Relaxed structures from a DFT study of these cases:
- a regular C-C bond with added N near the interface of SiO2 on the polar faces of 4H-SiC (model 4)
- a regular C-C bond near the interface of SiO2 on the polar faces of 4H-SiC (model 4)

They can include metastable forms and reference structures, such as a clean host or a free molecule. Learned potentials proposed many of the starting structures, and made any amorphous part.

A periodic cell (C92H8NO62Si118, charge +3), relaxed in r2SCAN:
281
Lattice="11.0972 0 0 -0.4268 11.089 0 -0.2095 -0.4619 25.8273" pbc="T T T"
C 10.218 9.211 0.545
C 8.882 4.122 0.635
C 1.646 0.392 0.699
C 9.738 1.126 0.706
C 6.711 1.921 0.682
C 0.758 3.329 0.702
C -0.046 6.277 0.748
C 2.192 8.562 0.741
C 7.18 9.958 0.655
C 4.186 10.668 0.732
C 3.765 2.577 0.817
C 5.921 4.708 0.786
C 2.948 5.534 0.766
C 8.046 7.035 0.776
C 5.068 7.735 0.817
Si 6.311 0.166 1.249
Si 8.923 10.468 1.247
Si 0.348 1.613 1.334
Si 8.447 2.38 1.287
Si 2.468 3.82 1.344
Si 10.587 4.57 1.33
Si 1.672 6.793 1.292
Si 9.768 7.528 1.299
Si 0.794 9.758 1.303
Si 3.342 0.848 1.366
Si 7.628 5.312 1.361
Si 4.637 6.013 1.357
Si 6.765 8.244 1.372
Si 5.436 3.056 1.508
Si 3.843 8.986 1.511
C 6.353 0.13 3.188
C 0.365 1.598 3.227
C 8.473 2.35 3.204
C 2.49 3.814 3.247
C 10.603 4.559 3.228
C 1.662 6.794 3.208
C 9.765 7.524 3.207
C 0.797 9.727 3.206
C 8.913 10.463 3.172
C 3.357 0.849 3.258
C 5.477 3.061 3.342
C 7.622 5.297 3.252
C 4.656 6.019 3.256
C 6.777 8.26 3.256
C 3.811 8.99 3.342
Si 9.754 1.102 3.837
Si -0.049 6.287 3.843
Si 10.188 9.234 3.845
Si 7.208 9.984 3.847
Si 1.648 0.362 3.864
Si 6.786 1.833 3.881
Si 3.763 2.573 3.909
Si 0.786 3.322 3.866
Si 8.908 4.058 3.866
Si 5.929 4.794 3.909
Si 2.936 5.538 3.861
Si 8.066 7.021 3.868
Si 5.091 7.74 3.912
Si 2.081 8.495 3.883
Si 4.234 10.727 3.895
C 9.748 1.107 5.738
C 2.927 5.547 5.747
C -0.059 6.288 5.736
C 10.181 9.247 5.736
C 7.198 9.99 5.745
C 1.645 0.369 5.753
C 6.777 1.842 5.77
C 3.773 2.582 5.784
C 0.784 3.324 5.752
C 8.902 4.061 5.753
C 5.922 4.805 5.782
C 8.053 7.026 5.755
C 5.071 7.76 5.783
C 2.071 8.506 5.762
C 4.223 10.73 5.776
Si 8.055 0.612 6.405
Si 5.071 1.355 6.419
Si 2.067 2.097 6.399
Si 10.18 2.825 6.393
Si 7.206 3.565 6.407
Si 4.209 4.309 6.394
Si 1.219 5.048 6.376
Si 9.335 5.786 6.382
Si 6.35 6.528 6.407
Si 3.358 7.267 6.396
Si 0.364 8.01 6.386
Si 8.477 8.753 6.383
Si 5.5 9.49 6.411
Si 2.509 10.231 6.396
Si 10.607 10.969 6.381
C -0.063 -0.11 8.273
C 8.046 0.617 8.304
C 5.068 1.356 8.318
C 2.068 2.109 8.288
C 10.176 2.826 8.294
C 7.202 3.572 8.303
C 4.209 4.309 8.277
C 1.216 5.05 8.261
C 9.325 5.789 8.273
C 6.332 6.536 8.288
C 3.352 7.268 8.283
C 0.36 8.016 8.278
C 8.468 8.758 8.275
C 5.492 9.495 8.311
C 2.508 10.235 8.288
Si 1.647 0.386 8.898
Si 9.747 1.102 8.938
Si 6.774 1.854 8.946
Si 3.779 2.591 8.912
Si 0.778 3.34 8.918
Si 8.91 4.069 8.931
Si 5.912 4.809 8.901
Si 2.922 5.535 8.892
Si -0.064 6.28 8.889
Si 8.038 7.029 8.891
Si 5.051 7.771 8.928
Si 2.075 8.507 8.903
Si 10.173 9.26 8.896
Si 7.2 9.988 8.944
Si 4.207 10.719 8.953
C 1.654 0.395 10.769
C 9.741 1.091 10.839
C 3.785 2.591 10.81
C 0.772 3.341 10.811
C 8.915 4.073 10.833
C 5.91 4.813 10.783
C 2.925 5.515 10.762
C -0.057 6.278 10.762
C 8.032 7.028 10.757
C 5.045 7.771 10.823
C 2.076 8.5 10.782
C 10.177 9.263 10.771
C 7.198 9.99 10.845
C 6.779 1.861 10.857
C 4.207 10.716 10.867
Si 9.755 7.523 11.332
Si 3.351 0.882 11.443
Si 0.354 1.607 11.418
Si 5.479 3.107 11.404
Si 2.487 3.796 11.427
Si 7.616 5.307 11.405
Si 4.611 6.036 11.403
Si 1.657 6.757 11.373
Si 6.765 8.261 11.44
Si 0.798 9.755 11.366
Si 6.349 0.132 11.506
Si 8.499 2.354 11.495
Si 10.611 4.596 11.494
Si 3.751 8.984 11.503
Si 8.905 10.449 11.523
C 9.749 7.512 13.146
C 1.697 6.695 13.216
C 0.819 9.77 13.208
C 0.344 1.598 13.273
C 2.484 3.686 13.324
C 7.597 5.296 13.286
C 4.594 6.003 13.276
C 6.769 8.241 13.328
C 6.356 0.143 13.405
C 3.292 0.931 13.366
C 8.561 2.359 13.406
C 5.588 3.018 13.368
C 10.609 4.636 13.493
C 3.732 8.978 13.476
C 8.91 10.405 13.545
Si 8.11 7.038 13.84
Si 1.578 0.356 13.909
Si 5.906 4.893 13.931
Si 2.91 5.451 13.911
Si 9.8 1.082 14.014
C 3.265 2.509 13.995
Si 0.738 3.306 13.977
Si 8.873 4.126 14.039
Si -0.005 6.485 13.955
Si 5.081 7.711 13.957
Si 1.894 8.419 13.962
Si 10.328 9.089 13.965
Si 4.196 10.754 14.032
Si 6.927 1.823 14.068
Si 7.13 9.929 14.085
N 4.633 2.511 14.161
H 2.868 2.348 15
C 0.366 8.012 15.175
O 8.43 6.985 15.443
O 1.45 0.448 15.544
O 5.699 4.92 15.535
O 2.837 5.398 15.53
O 10.022 1.172 15.647
O 0.78 3.03 15.613
O 8.593 4.365 15.648
O 5.36 7.495 15.562
O 7.067 1.913 15.675
O 6.753 9.849 15.7
O 4.24 10.657 15.658
Si 0.412 1.54 16.218
H 0.362 8.059 16.258
Si 8.462 5.756 16.517
Si 5.615 6.219 16.552
Si 5.454 10.205 16.655
Si 2.898 5.477 17.151
Si 6.767 1.849 17.271
O 7.053 6.039 17.322
O 9.801 5.739 17.393
O 5.553 2.872 17.548
O 1.446 6.091 17.533
O 4.303 6.258 17.495
O 6.27 0.36 17.587
O 0.538 1.478 17.792
O 4.888 9.17 17.778
O 3.207 4.08 17.899
O 8.044 2.034 18.253
Si -0.018 6.208 18.251
Si 4.495 3.41 18.647
O -0.349 7.764 18.574
O 10.503 10.386 19.155
Si 0.24 0.877 19.266
Si 4.584 9.593 19.334
O 3.932 -0.298 19.456
O 3.798 2.248 19.473
O 0.045 5.227 19.555
Si -0.011 8.952 19.624
O 5.411 4.302 19.665
Si 8.517 1.983 19.823
O 1.591 8.996 19.756
O 10.134 1.784 19.87
O 5.96 9.995 20.017
O 1.605 0.941 20.128
Si 3.223 0.948 20.189
O 2.247 6.454 20.236
O 4.038 8.337 20.204
O 7.937 3.392 20.421
Si 2.531 8.008 20.625
O 7.952 0.771 20.753
Si 1.084 5.436 20.762
Si 6.444 3.889 20.86
O 8.263 9.283 20.94
O -0.511 8.477 21.095
Si 7.073 10.351 21.087
O 1.818 4.14 21.408
O 5.811 2.596 21.596
O 8.566 6.748 21.714
O 3.659 1.062 21.759
Si 9.155 8.254 21.786
O 6.523 5.14 21.883
O 0.39 6.155 22.041
O 2.143 8.204 22.207
Si 4.575 2.151 22.508
O 6.556 10.076 22.609
Si 7.482 6.105 22.735
Si 2.459 4.366 22.897
O 3.795 3.496 22.967
Si 1.391 7.008 23.017
O 2.622 5.947 23.307
O 6.64 7.373 23.392
O 9.183 8.548 23.403
Si 6.253 8.94 23.715
O 5.202 1.529 23.887
O 8.232 5.182 23.891
O 7.657 2.546 24.047
O 4.648 9.02 23.961
O 2.972 -0.34 24.137
O 0.987 1.432 24.102
O 10.124 3.264 24.087
O 1.49 3.93 24.099
O -0.018 10.054 24.069
O 0.345 7.459 24.181
Si 10.382 8.668 24.487
Si 8.653 3.739 24.553
Si 1.47 0.006 24.656
Si 0.475 2.852 24.669
Si 6.27 2.272 24.838
Si 3.472 9.634 24.856
O 7.037 9.479 25.052
O 5.747 3.841 25.215
O 2.448 8.339 25.206
H 9.537 0.674 25.433
H 3.624 2.126 25.55
H 2.773 5.084 25.502
H -0.254 5.799 25.48
H 7.8 6.567 25.511
H 4.801 7.281 25.55

A periodic cell (C92H8NO62Si118, charge +2, net moment 1 μB), relaxed in r2SCAN:
281
Lattice="11.0972 0 0 -0.4268 11.089 0 -0.2095 -0.4619 25.8273" pbc="T T T"
C 10.209 9.207 0.548
C 8.88 4.116 0.64
C 1.639 0.388 0.704
C 9.733 1.118 0.712
C 6.709 1.913 0.686
C 0.757 3.324 0.705
C 7.171 9.959 0.673
C 4.175 10.662 0.737
C 3.764 2.57 0.824
C 5.917 4.711 0.804
C 2.941 5.529 0.774
C -0.049 6.274 0.757
C 8.04 7.027 0.784
C 5.065 7.732 0.821
C 2.177 8.557 0.759
Si 6.31 0.148 1.243
Si 8.915 10.453 1.242
Si 0.346 1.603 1.332
Si 8.447 2.368 1.287
Si 2.473 3.812 1.343
Si 10.589 4.563 1.33
Si 1.675 6.784 1.293
Si 9.764 7.515 1.298
Si 0.798 9.742 1.299
Si 3.343 0.837 1.364
Si 7.623 5.3 1.361
Si 4.639 6.002 1.351
Si 6.765 8.235 1.369
Si 5.44 3.052 1.506
Si 3.837 8.968 1.504
C 6.344 0.125 3.192
C 0.357 1.595 3.229
C 8.465 2.346 3.207
C 10.598 4.554 3.232
C 1.657 6.787 3.216
C 9.758 7.52 3.213
C 0.79 9.722 3.211
C 8.905 10.457 3.176
C 3.349 0.844 3.262
C 5.471 3.058 3.346
C 2.485 3.81 3.251
C 7.618 5.291 3.258
C 4.65 6.015 3.261
C 6.769 8.254 3.261
C 3.804 8.983 3.345
Si 9.743 1.1 3.823
Si -0.059 6.288 3.832
Si 10.177 9.235 3.833
Si 7.195 9.983 3.832
Si 1.636 0.359 3.851
Si 6.774 1.83 3.87
Si 3.754 2.571 3.897
Si 0.777 3.321 3.854
Si 8.898 4.059 3.857
Si 5.919 4.796 3.897
Si 2.926 5.539 3.851
Si 8.055 7.022 3.858
Si 5.079 7.74 3.902
Si 2.07 8.495 3.87
Si 4.223 10.724 3.881
C 9.741 1.1 5.734
C -0.065 6.281 5.737
C 10.174 9.239 5.737
C 7.19 9.983 5.745
C 1.639 0.362 5.753
C 6.771 1.836 5.772
C 3.769 2.576 5.784
C 0.78 3.317 5.752
C 8.897 4.055 5.756
C 5.918 4.798 5.784
C 2.924 5.539 5.751
C 8.047 7.018 5.759
C 5.066 7.752 5.788
C 2.065 8.499 5.763
C 4.215 10.722 5.776
Si 8.044 0.608 6.386
Si 5.063 1.349 6.398
Si 2.06 2.092 6.379
Si 10.171 2.821 6.372
Si 7.198 3.563 6.391
Si 4.203 4.306 6.378
Si 1.212 5.046 6.359
Si 9.327 5.783 6.368
Si 6.341 6.522 6.397
Si 3.349 7.262 6.381
Si 0.355 8.006 6.37
Si 8.467 8.749 6.367
Si 5.49 9.486 6.393
Si 2.5 10.225 6.377
Si 10.596 10.963 6.361
C 11.023 -0.118 8.266
C 8.037 0.61 8.3
C 5.064 1.346 8.315
C 2.067 2.1 8.287
C 10.169 2.818 8.287
C 7.198 3.565 8.306
C 4.209 4.301 8.279
C 1.212 5.043 8.259
C 9.322 5.784 8.273
C 6.327 6.523 8.298
C 3.347 7.258 8.285
C 0.353 8.009 8.277
C 8.459 8.752 8.273
C 5.482 9.487 8.314
C 2.499 10.226 8.285
Si 1.636 0.373 8.865
Si 9.739 1.093 8.911
Si 6.771 1.846 8.922
Si 3.785 2.582 8.883
Si 0.773 3.33 8.882
Si 8.911 4.063 8.909
Si 5.912 4.794 8.894
Si 2.92 5.524 8.87
Si -0.065 6.272 8.872
Si 8.036 7.022 8.875
Si 5.046 7.76 8.914
Si 2.069 8.494 8.886
Si 10.165 9.251 8.875
Si 7.192 9.98 8.925
Si 4.197 10.71 8.927
C 1.63 0.383 10.75
C 9.725 1.086 10.826
C 3.792 2.577 10.814
C 0.761 3.328 10.79
C 8.917 4.069 10.828
C 5.912 4.792 10.814
C 2.925 5.502 10.766
C -0.056 6.272 10.76
C 8.03 7.027 10.753
C 5.04 7.762 10.824
C 2.071 8.489 10.778
C 10.165 9.257 10.763
C 7.184 9.988 10.843
C 6.773 1.855 10.861
C 4.19 10.712 10.878
Si 9.755 7.517 11.32
Si 0.786 9.735 11.344
Si 3.309 0.865 11.381
Si 0.332 1.595 11.383
Si 5.499 3.082 11.398
Si 2.468 3.777 11.355
Si 7.633 5.31 11.396
Si 4.616 6.027 11.397
Si 1.656 6.747 11.366
Si 6.762 8.256 11.427
Si 6.338 0.13 11.486
Si 8.499 2.354 11.471
Si 10.616 4.59 11.473
Si 3.744 8.971 11.492
Si 8.895 10.443 11.502
C 9.769 7.511 13.141
C 0.311 1.587 13.245
C 1.722 6.672 13.219
C 0.817 9.755 13.189
C 2.528 3.6 13.294
C 7.645 5.328 13.279
C 4.621 5.996 13.274
C 6.771 8.254 13.323
C 6.328 0.185 13.395
C 3.245 1 13.376
C 8.537 2.379 13.398
N 5.68 3.153 13.435
C 10.652 4.618 13.491
C 3.731 8.99 13.479
C 8.9 10.409 13.543
C 3.358 2.435 13.673
Si 8.131 7.058 13.83
Si 1.529 0.343 13.861
Si 5.97 4.921 13.908
Si 2.95 5.426 13.9
Si 0.014 6.48 13.95
Si 9.776 1.086 14.004
Si 6.922 1.84 14.043
Si 0.749 3.25 13.963
Si 8.898 4.143 14.031
Si 5.086 7.717 13.95
Si 1.899 8.413 13.954
Si 10.333 9.086 13.955
Si 4.176 10.774 14.016
Si 7.119 9.943 14.072
C 4.596 2.75 14.308
C 0.375 8.011 15.168
H 4.798 2.564 15.356
O 8.438 7.002 15.441
O 1.427 0.398 15.502
O 5.76 4.932 15.514
O 2.852 5.338 15.515
O 10.023 1.201 15.634
O 0.849 2.987 15.591
O 8.616 4.377 15.642
O 5.365 7.5 15.557
O 4.23 10.717 15.648
O 7.021 1.951 15.652
O 6.728 9.865 15.683
Si 0.433 1.513 16.199
H 0.377 8.058 16.25
Si 8.48 5.771 16.511
Si 5.637 6.223 16.54
Si 5.436 10.223 16.645
Si 2.907 5.459 17.137
Si 6.774 1.862 17.269
O 7.07 6.049 17.32
O 9.817 5.747 17.387
O 5.534 2.867 17.52
O 1.458 6.081 17.505
O 4.315 6.24 17.468
O 6.286 0.371 17.572
O 0.559 1.447 17.771
O 4.862 9.189 17.759
O 3.212 4.075 17.906
O 8.049 2.058 18.238
Si 0.003 6.208 18.248
O -0.319 7.766 18.559
Si 4.5 3.408 18.655
O 10.512 10.377 19.148
Si 0.253 0.865 19.255
Si 4.59 9.589 19.334
O 3.949 -0.295 19.465
O 3.809 2.237 19.464
O 0.065 5.226 19.545
O 5.44 4.29 19.649
Si 0 8.946 19.628
O 10.14 1.778 19.839
Si 8.524 1.977 19.817
O 1.601 9.004 19.762
O 5.987 9.969 19.983
O 1.615 0.94 20.116
Si 3.232 0.946 20.201
O 2.251 6.458 20.216
O 4.042 8.331 20.193
O 7.949 3.383 20.418
Si 2.536 8.005 20.632
O 7.952 0.755 20.72
Si 1.096 5.439 20.765
Si 6.456 3.882 20.869
O 8.282 9.282 20.934
O -0.509 8.459 21.084
Si 7.079 10.333 21.081
O 1.832 4.141 21.398
O 5.812 2.584 21.577
O 8.565 6.743 21.71
O 3.664 1.067 21.762
Si 9.16 8.245 21.795
O 6.53 5.138 21.874
O 0.402 6.159 22.035
O 2.149 8.196 22.206
Si 4.589 2.151 22.521
O 6.548 10.064 22.59
Si 7.483 6.106 22.745
O 3.809 3.504 22.946
Si 2.463 4.359 22.901
Si 1.395 7.008 23.036
O 2.624 5.94 23.301
O 6.63 7.376 23.371
O 9.189 8.545 23.401
Si 6.243 8.943 23.727
O 5.217 1.528 23.884
O 8.231 5.177 23.886
O 4.636 9.033 23.944
O 7.658 2.547 24.044
O 2.967 -0.341 24.139
O 0.973 1.422 24.102
O 10.125 3.271 24.086
O 1.492 3.909 24.084
O -0.016 10.044 24.067
O 0.333 7.451 24.177
Si 10.377 8.667 24.508
Si 8.653 3.735 24.569
Si 1.466 -0.001 24.671
Si 0.471 2.843 24.682
Si 6.277 2.273 24.857
Si 3.462 9.626 24.867
O 7.037 9.465 25.046
O 5.739 3.831 25.215
O 2.451 8.328 25.198
H 9.53 0.668 25.439
H 2.768 5.078 25.51
H -0.262 5.795 25.489
H 7.791 6.565 25.52
H 3.621 2.12 25.557
H 4.795 7.277 25.555

A periodic cell (C92H8NO62Si118, charge +2, net moment 1 μB), relaxed in r2SCAN:
281
Lattice="11.0972 0 0 -0.4268 11.089 0 -0.2095 -0.4619 25.8273" pbc="T T T"
C 10.209 9.209 0.549
C 8.881 4.117 0.641
C 1.639 0.389 0.705
C 9.733 1.119 0.713
C 6.71 1.915 0.686
C 0.757 3.325 0.705
C 7.171 9.961 0.674
C 4.175 10.663 0.737
C 3.764 2.571 0.825
C 5.917 4.713 0.805
C 2.941 5.531 0.774
C -0.049 6.275 0.758
C 8.04 7.029 0.785
C 5.065 7.733 0.821
C 2.177 8.558 0.759
Si 6.31 0.149 1.243
Si 8.915 10.454 1.243
Si 0.346 1.604 1.332
Si 8.447 2.369 1.288
Si 2.473 3.813 1.344
Si 10.589 4.564 1.331
Si 1.674 6.785 1.294
Si 9.764 7.516 1.298
Si 0.798 9.744 1.3
Si 3.343 0.838 1.364
Si 7.623 5.301 1.362
Si 4.64 6.003 1.352
Si 6.765 8.236 1.37
Si 5.44 3.053 1.507
Si 3.837 8.969 1.504
C 6.344 0.127 3.192
C 0.358 1.596 3.229
C 8.465 2.347 3.208
C 10.598 4.555 3.232
C 1.657 6.788 3.216
C 9.758 7.521 3.213
C 0.79 9.722 3.211
C 8.905 10.458 3.176
C 3.349 0.844 3.262
C 5.471 3.058 3.346
C 2.485 3.811 3.252
C 7.619 5.292 3.259
C 4.65 6.016 3.262
C 6.769 8.255 3.262
C 3.804 8.984 3.345
Si 9.743 1.101 3.823
Si -0.059 6.288 3.833
Si 10.177 9.236 3.833
Si 7.195 9.984 3.832
Si 1.636 0.36 3.852
Si 6.774 1.831 3.87
Si 3.754 2.572 3.897
Si 0.778 3.322 3.854
Si 8.898 4.06 3.858
Si 5.919 4.797 3.898
Si 2.927 5.54 3.851
Si 8.055 7.023 3.859
Si 5.079 7.741 3.903
Si 2.07 8.496 3.87
Si 4.223 10.725 3.881
C 9.741 1.1 5.735
C -0.064 6.282 5.738
C 10.175 9.24 5.737
C 7.19 9.984 5.745
C 1.638 0.363 5.753
C 6.771 1.837 5.772
C 3.769 2.576 5.784
C 0.78 3.318 5.752
C 8.898 4.056 5.757
C 5.918 4.798 5.785
C 2.924 5.54 5.752
C 8.047 7.019 5.76
C 5.066 7.753 5.789
C 2.065 8.499 5.764
C 4.215 10.723 5.776
Si 8.045 0.608 6.386
Si 5.063 1.35 6.398
Si 2.06 2.092 6.379
Si 10.172 2.821 6.373
Si 7.198 3.563 6.392
Si 4.204 4.307 6.378
Si 1.212 5.046 6.36
Si 9.328 5.784 6.369
Si 6.341 6.523 6.397
Si 3.349 7.262 6.381
Si 0.355 8.007 6.37
Si 8.467 8.75 6.367
Si 5.49 9.486 6.393
Si 2.5 10.225 6.377
Si 10.596 10.964 6.36
C 11.022 -0.118 8.264
C 8.037 0.611 8.301
C 5.064 1.347 8.315
C 2.067 2.101 8.286
C 10.17 2.818 8.288
C 7.199 3.565 8.306
C 4.21 4.302 8.279
C 1.213 5.043 8.26
C 9.322 5.784 8.274
C 6.327 6.523 8.299
C 3.347 7.258 8.286
C 0.353 8.009 8.277
C 8.459 8.753 8.273
C 5.483 9.487 8.313
C 2.499 10.226 8.284
Si 1.635 0.373 8.862
Si 9.738 1.094 8.911
Si 6.771 1.846 8.923
Si 3.784 2.584 8.882
Si 0.774 3.33 8.884
Si 8.911 4.063 8.91
Si 5.912 4.794 8.894
Si 2.92 5.523 8.872
Si -0.065 6.273 8.873
Si 8.037 7.022 8.876
Si 5.047 7.76 8.914
Si 2.069 8.494 8.885
Si 10.165 9.251 8.874
Si 7.192 9.98 8.925
Si 4.198 10.71 8.925
C 1.627 0.382 10.745
C 9.724 1.087 10.827
C 3.792 2.578 10.812
C 0.764 3.328 10.794
C 8.918 4.069 10.828
C 5.913 4.791 10.815
C 2.925 5.5 10.771
C -0.055 6.272 10.761
C 8.031 7.028 10.753
C 5.041 7.762 10.824
C 2.071 8.489 10.778
C 10.166 9.258 10.763
C 7.184 9.989 10.842
C 6.773 1.855 10.861
C 4.19 10.712 10.874
Si 9.756 7.518 11.32
Si 0.786 9.736 11.342
Si 3.307 0.864 11.371
Si 0.331 1.595 11.382
Si 5.499 3.08 11.399
Si 2.471 3.775 11.362
Si 7.635 5.311 11.394
Si 4.617 6.027 11.398
Si 1.657 6.747 11.368
Si 6.763 8.257 11.427
Si 6.338 0.13 11.485
Si 8.498 2.354 11.475
Si 10.616 4.59 11.474
Si 3.744 8.972 11.49
Si 8.895 10.444 11.502
C 9.772 7.515 13.141
C 0.311 1.588 13.245
C 1.723 6.673 13.222
C 0.823 9.761 13.188
C 3.261 1.008 13.35
C 2.526 3.595 13.315
C 7.649 5.33 13.276
C 4.621 5.996 13.276
C 6.772 8.255 13.325
C 6.33 0.184 13.394
C 8.534 2.378 13.403
N 5.681 3.147 13.433
C 10.649 4.62 13.492
C 3.732 8.991 13.475
C 8.9 10.409 13.543
C 3.364 2.431 13.677
Si 8.134 7.061 13.828
Si 1.538 0.352 13.855
Si 5.976 4.924 13.9
Si 2.951 5.429 13.906
Si 9.775 1.085 14.005
Si 6.909 1.843 14.047
Si 0.743 3.252 13.965
Si 8.897 4.143 14.033
Si 0.014 6.483 13.951
Si 5.086 7.72 13.95
Si 1.902 8.417 13.953
Si 10.336 9.091 13.954
Si 4.178 10.777 14.011
Si 7.119 9.946 14.075
C 4.598 2.767 14.331
C 0.376 8.016 15.168
H 4.687 3.004 15.385
O 8.44 7.006 15.439
O 1.444 0.412 15.496
O 5.783 4.954 15.51
O 2.862 5.344 15.523
O 10.029 1.192 15.635
O 0.839 2.993 15.594
O 8.618 4.382 15.643
O 5.362 7.513 15.559
O 4.22 10.713 15.641
O 7.007 1.963 15.654
O 6.724 9.878 15.687
Si 0.438 1.513 16.197
H 0.378 8.066 16.25
Si 8.484 5.777 16.511
Si 5.646 6.238 16.542
Si 5.425 10.233 16.643
Si 2.911 5.476 17.145
Si 6.753 1.876 17.268
O 7.077 6.063 17.325
O 9.824 5.754 17.382
O 5.528 2.898 17.523
O 1.463 6.104 17.505
O 4.326 6.246 17.472
O 6.254 0.388 17.57
O 0.567 1.443 17.769
O 4.858 9.197 17.759
O 3.204 4.092 17.919
O 8.032 2.058 18.236
Si 0.006 6.218 18.248
O -0.323 7.773 18.564
Si 4.494 3.423 18.665
O 10.51 10.382 19.154
Si 0.251 0.871 19.255
Si 4.588 9.598 19.335
O 3.945 -0.289 19.471
O 3.807 2.242 19.463
O 0.073 5.231 19.541
Si -0.001 8.951 19.634
O 5.431 4.301 19.663
O 10.135 1.785 19.826
Si 8.517 1.981 19.813
O 1.6 9.008 19.765
O 5.987 9.977 19.981
O 1.611 0.949 20.119
Si 3.228 0.954 20.203
O 2.256 6.463 20.217
O 4.043 8.339 20.195
O 7.945 3.388 20.415
Si 2.537 8.011 20.634
O 7.954 0.76 20.721
Si 1.101 5.443 20.763
Si 6.455 3.886 20.874
O 8.28 9.285 20.935
O -0.509 8.466 21.09
Si 7.078 10.337 21.081
O 1.836 4.145 21.398
O 5.814 2.585 21.579
O 8.565 6.747 21.713
O 3.66 1.076 21.765
Si 9.159 8.25 21.798
O 6.532 5.139 21.882
O 0.404 6.163 22.032
O 2.15 8.2 22.208
Si 4.589 2.156 22.522
O 6.547 10.067 22.59
Si 7.485 6.109 22.75
O 3.813 3.511 22.947
Si 2.465 4.363 22.901
Si 1.395 7.011 23.036
O 2.623 5.944 23.303
O 6.631 7.379 23.374
O 9.187 8.549 23.403
Si 6.243 8.946 23.728
O 5.217 1.531 23.885
O 8.235 5.181 23.89
O 4.636 9.034 23.945
O 7.659 2.55 24.044
O 2.967 -0.339 24.14
O 0.972 1.423 24.103
O 10.126 3.273 24.087
O 1.494 3.908 24.083
O -0.015 10.045 24.067
O 0.331 7.452 24.176
Si 10.376 8.669 24.509
Si 8.654 3.737 24.571
Si 1.466 0 24.671
Si 0.472 2.844 24.682
Si 6.278 2.275 24.858
Si 3.462 9.627 24.868
O 7.037 9.469 25.047
O 5.74 3.833 25.216
O 2.45 8.329 25.198
H 9.529 0.669 25.439
H 2.768 5.079 25.51
H -0.262 5.796 25.49
H 7.791 6.567 25.522
H 3.622 2.121 25.558
H 4.795 7.278 25.555
